First-principles data

r²SCAN predicts that the N–N complex (N$_{i}$–N$_{i}$) in 4H-SiC (P6$_{3}$mc, no. 186) (4H polytype, charge -2, Cs symmetry, local vibrational mode: the 4th highest of 6 found about its light atoms, mostly of atoms other than the defect's N and N) (remark: further local modes may be missing) has a kinetic energy distribution (KED) fraction for one carbon atom 1.44 Å from the defect's nitrogen of 0.65, a modal KE fraction (nearby Si, higher value of 2) of 0.08, a squared amplitude of the normalized mass-weighted eigenvector on a nearby Si atom (smaller value of 2 such atoms) of 0.07, a mode kinetic energy fraction on the second of the defect's two N atoms of 0.06 and a fraction of the mode's kinetic energy on a nearby C atom of 0.03. r²SCAN gives the C–O complex (C$_{Al}$–O$_{i}$) in α-Al$_{2}$O$_{3}$ (R$\bar{3}$c, no. 167) (charge +2, C1 symmetry, local vibrational mode: the highest of 5) a KE(defect C)/KE(mode) of 0.72, a modal KE fraction (O neighbour, 1.37 Å from defect C) of 0.13, a modal KE fraction (O neighbour, 1.40 Å from defect C) of 0.04, a KE(defect O)/KE(mode) of 0.02 and a vibration angle of the defect's C atom with respect to the c-axis of 53 degrees. r²SCAN predicts that the vacancy–H complex (V$_{Si}$–H$_{i}$) in diamond cubic Si (Fd$\bar{3}$m, no. 227) (charge 0, Cs symmetry, local vibrational mode: the highest of 3, mainly a stretch of Si-H) has a KE(defect H)/KE(mode) of 0.97, a kinetic energy distribution (KED) fraction for one silicon atom 1.49 Å from the defect's hydrogen of 0.03 and an angle of the mode eigenvector to a ⟨111⟩ axis at the defect's hydrogen atom of 3 degrees.